Calculated properties

According to ωB97X-D3(BJ), the gas-phase ligand substitution of PtF6 with SiH3N(CH3)2, giving Pt(N(CH3)2)F5 and releasing SiH3F has a r(Pt–F) of the reacting bond in the first reactant of 1.82 Å, a Pt–F Mayer bond order in the first reactant (reacting bond) of 0.93, a q_Hirshfeld(Pt) in the first reactant of 1.05 e, a bond distance d(Si–N) (reactant 2, reacting bond) of 1.72 Å, a Mayer bond order of the reacting Si-N bond in the second reactant of 1.11 and a q(Si) (Hirshfeld, second reactant) of 0.34 e.
According to HSE06-D3//r2SCAN+rVV10, iPrOH adsorbed on hydroxylated wurtzite ZnO(0001), with 5.6 bridging OH per nm² (not dissociated, surface concentration 0.92E14 cm-2) (remark: not checked against measurements; the slab has an unscreened polarization field; at best metastable, as a reacted form is lower in r2SCAN+rVV10; a bond of the surface opens) has an adsorbate binding energy E_b (more negative = stronger binding) of -1.32 eV.
At the rev-vdW-DF2//r2SCAN+rVV10 level, the reaction O-H* + Al(iBu)3 → O-Al(iBu)2* + isobutane (first ligand exchange) on hydroxylated α-Al2O3 (0001) with a bridging OH density of 15.3 nm⁻² (periodic cell with a 1.37 nm² cross section) (remark: r2SCAN+rVV10 missed its lab check on barriers) shows a transition-state energy above the adsorbed reactants of 0.78 eV, a saddle-point energy relative to the reactant asymptote of -0.81 eV, a reverse barrier height measured from the adsorbed product state of 2.30 eV and an overall ΔE‡ including the desorption step (greatest rise from any state to any that follows it) of 0.78 eV.
According to hybrid DFT (HSE06), substitutional tellurium next to fluorine at an interstitial site in diamond cubic elemental silicon (Fd-3m, no. 227) (charge 0, spin 1/2, about C3v symmetry, nucleus: Si with 4 Si at 2.35 to 2.36 Å, 3.68 Å from the atom with the most spin, mean of 6 alike) (remark: the cell is far too small for this state; sensitive to the k-mesh; the isotropic part lacks core polarization) has a ²⁹Si HFC A_xx (principal value of smallest magnitude) of -11.9 MHz, a ²⁹Si principal hyperfine coupling constant (intermediate in magnitude) of -12.6 MHz and a largest-magnitude principal component of A(²⁹Si) of -14.0 MHz.